Computed values

r2SCAN meta-GGA predicts that B5Al3PSb7 in Pmm2 has a volume per atom of 21 Å3/atom.
EAM (force field) gives Fe<sub>5</sub>Pd in P-3m1 a volume per atom of 12 Å3/atom.